Simulation summary

[PBE0-D3(BJ)//ωB97X-D3(BJ)] gas-phase dissociative electron attachment e⁻ + SbCl2(OEt) → SbCl2 + OEt⁻ (remark: not checked against measurements): reaction threshold energy from thermochemistry at 0 K = 1.47 eV
[ωB97M-V//ωB97X-D3(BJ)] gas-phase dissociative ionization e⁻ + GaH2Me → GaH2⁺ + CH3 + 2 e⁻ (remark: not checked against measurements): reaction threshold energy from thermochemistry at 0 K = 10.18 eV
[CCSD(T)//ωB97X-D3(BJ)] gas-phase DEA reaction RhF2Cl + e⁻ → RhF2 + Cl⁻ (remark: not checked against measurements): reaction threshold energy from thermochemistry at 0 K = -1.54 eV
[ωB97M-V//ωB97X-D3(BJ)] O⁺ fragment ion production via e⁻ + RhO2 → RhO + O⁺ + 2e⁻ in the gas phase (remark: not checked against measurements; unsure, as CCSD(T) disagrees): reaction threshold energy from thermochemistry at 0 K = 17.52 eV
[ωB97M-V//ωB97X-D3(BJ)] the gas-phase dissociative electron attachment e⁻ + SiHMe2Cl → SiHMeCl⁻ + CH3 (remark: not checked against measurements): reaction threshold energy from thermochemistry at 0 K = 2.29 eV
[ωB97M-V//ωB97X-D3(BJ)] gas-phase dissociative electron attachment e⁻ + CF3COMe → CF3CO⁻ + CH3, parent molecule: 1,1,1-trifluoroacetone (remark: not checked against measurements): reaction threshold energy from thermochemistry at 0 K = 2.23 eV
[r2SCAN-D4//ωB97X-D3(BJ)] gas-phase dissociative electron attachment e⁻ + YCl2(OEt) → YCl2⁻ + OEt (remark: not checked against measurements; a structure keeps a stray imaginary mode): reaction threshold energy from thermochemistry at 0 K = 3.65 eV
[r2SCAN-D4//ωB97X-D3(BJ)] e + ZrF3(OH) → F + ZrF2(OH)+ + 2e (dissociative ionization, gas phase) (remark: not checked against measurements): reaction threshold energy from thermochemistry at 0 K = 13.99 eV
[B2GP-PLYP-D3(BJ)//ωB97X-D3(BJ)] gas-phase dissociative electron attachment e⁻ + SeCl(OEt) → SeCl⁻ + OEt (remark: not checked against measurements; a structure keeps a stray imaginary mode): reaction threshold energy from thermochemistry at 0 K = -0.03 eV
[ωB97M-V//ωB97X-D3(BJ)] the gas-phase dissociative electron attachment e⁻ + MoCl3I → MoCl3 + I⁻ (remark: not checked against measurements): reaction threshold energy from thermochemistry at 0 K = -1.01 eV
[B2GP-PLYP-D3(BJ)//ωB97X-D3(BJ)] gas-phase dissociative ionization e⁻ + AlMe(OMe) → Al(OMe)⁺ + CH3 + 2 e⁻ (remark: not checked against measurements): reaction threshold energy from thermochemistry at 0 K = 9.97 eV
[PBE0-D3(BJ)//ωB97X-D3(BJ)] the gas-phase ion-pair formation e⁻ + Si(vinyl)F → SiF⁺ + C2H3⁻ + e⁻ (remark: not checked against measurements): reaction threshold energy from thermochemistry at 0 K = 10.57 eV
[PBE0-D3(BJ)//ωB97X-D3(BJ)] H⁺ fragment ion production via e⁻ + SnHCl2 → SnCl2 + H⁺ + 2e⁻ in the gas phase (remark: not checked against measurements): reaction threshold energy from thermochemistry at 0 K = 14.66 eV
[r2SCAN-D4//ωB97X-D3(BJ)] gas-phase dissociative electron attachment e⁻ + Ga(OiPr) → Ga⁻ + OiPr (remark: not checked against measurements; an atom's spin-orbit lowering may be too small): reaction threshold energy from thermochemistry at 0 K = 3.61 eV
[ωB97M-V//ωB97X-D3(BJ)] the gas-phase dissociative electron attachment e⁻ + BCl(NH2) → BCl + NH2⁻ (remark: not checked against measurements): reaction threshold energy from thermochemistry at 0 K = 3.31 eV
[r2SCAN-D4//ωB97X-D3(BJ)] the gas-phase dissociative ionization e⁻ + SnH(OMe)3 → Sn(OMe)3 + H⁺ + 2 e⁻ (remark: not checked against measurements): reaction threshold energy from thermochemistry at 0 K = 16.34 eV
[B2GP-PLYP-D3(BJ)//ωB97X-D3(BJ)] the gas-phase dissociative electron attachment e⁻ + TaMe2 → TaMe⁻ + CH3 (remark: not checked against measurements; spin-contaminated): reaction threshold energy from thermochemistry at 0 K = 2.57 eV
[PBE0-D3(BJ)//ωB97X-D3(BJ)] gas-phase dissociative electron attachment e⁻ + SnCl4(SMe2) → SnCl3(SMe2)⁻ (as loosely held pieces) + Cl (remark: not checked against measurements): reaction threshold energy from thermochemistry at 0 K = -0.31 eV
[B2GP-PLYP-D3(BJ)//ωB97X-D3(BJ)] gas-phase dissociative electron attachment e⁻ + ZnPh → Zn + Ph⁻ (remark: not checked against measurements): reaction threshold energy from thermochemistry at 0 K = 0.06 eV
[PBE0-D3(BJ)//ωB97X-D3(BJ)] the gas-phase dissociative ionization e⁻ + GeMe2(CF3) → GeMe(CF3) + CH3⁺ + 2 e⁻ (remark: not checked against measurements): reaction threshold energy from thermochemistry at 0 K = 12.11 eV
[B2GP-PLYP-D3(BJ)//ωB97X-D3(BJ)] gas-phase dissociative electron attachment e⁻ + InH(NEtMe) → InH⁻ + NEtMe (remark: not checked against measurements): reaction threshold energy from thermochemistry at 0 K = 0.87 eV
[ωB97M-V//ωB97X-D3(BJ)] reaction RhCl(PF3)(g) + e⁻ → Rh(PF3)⁺(g) + Cl⁻(g) + e⁻ (remark: not checked against measurements; a ground state's spin is unsure): reaction threshold energy from thermochemistry at 0 K = 7.27 eV
[r2SCAN-D4//ωB97X-D3(BJ)] gas-phase dissociative electron attachment e⁻ + SiH2(OMe) → SiH(OMe)⁻ + H (remark: not checked against measurements): reaction threshold energy from thermochemistry at 0 K = 1.94 eV
[r2SCAN-D4//ωB97X-D3(BJ)] Cl⁺ fragment ion production via e⁻ + MoOCl4 → MoOCl3 + Cl⁺ + 2e⁻ in the gas phase (remark: not checked against measurements): reaction threshold energy from thermochemistry at 0 K = 15.36 eV
[r2SCAN-D4//ωB97X-D3(BJ)] the gas-phase dissociative ionization e⁻ + Si(OMe)3(OEt) → Si(OMe)2(OEt) + OCH3⁺ (rearranged) + 2 e⁻ (remark: not checked against measurements): reaction threshold energy from thermochemistry at 0 K = 12.40 eV
[r2SCAN-D4//ωB97X-D3(BJ)] dissociative ionization of gaseous MgO by electron impact to give Mg + O⁺ + 2 e⁻ (remark: not checked against measurements): reaction threshold energy from thermochemistry at 0 K = 16.30 eV
[ωB97M-V//ωB97X-D3(BJ)] gas-phase DEA reaction MoOI2 + e⁻ → MoOI + I⁻ (remark: not checked against measurements): reaction threshold energy from thermochemistry at 0 K = 0.10 eV
[B2GP-PLYP-D3(BJ)//ωB97X-D3(BJ)] gas-phase EI fragmentation Y(SH) + e⁻ → [SH]⁺ + Y + 2e⁻ (remark: not checked against measurements; an atom's spin-orbit lowering may be too small): reaction threshold energy from thermochemistry at 0 K = 14.26 eV
[ωB97M-V//ωB97X-D3(BJ)] gas-phase dissociative ionization e⁻ + BMe2(OSiMe3) → BMe2 + OSiMe3⁺ (rearranged) + 2 e⁻ (remark: not checked against measurements): reaction threshold energy from thermochemistry at 0 K = 12.42 eV
[ωB97M-V//ωB97X-D3(BJ)] gas-phase DEA reaction e⁻ + TeCl → Te + Cl⁻ (remark: not checked against measurements): reaction threshold energy from thermochemistry at 0 K = -0.93 eV
[B2GP-PLYP-D3(BJ)//ωB97X-D3(BJ)] gas-phase DEA reaction TaHF3 + e⁻ → TaF3 + H⁻ (remark: not checked against measurements): reaction threshold energy from thermochemistry at 0 K = 2.01 eV
[PBE0-D3(BJ)//ωB97X-D3(BJ)] gas-phase dissociative electron attachment e⁻ + Rh(EtCp)(C2H4)2 → Rh(C2H4)2⁻ + EtCp (remark: not checked against measurements): reaction threshold energy from thermochemistry at 0 K = 2.36 eV